Compound & Symmetry & System & Theory & Long-time d-shell moment in the paramagnet (maximum over sites) [μ_B] & Instantaneous d-shell moment (maximum over sites) [μ_B] & Quasi-particle mass in units of the bare band mass \\
\hline
PrNi5 & P6/mmm & +2.4% biaxial strain in the (0001) plane & PBEsol+DMFT & 0.183 & 1.030 & 1.804 \\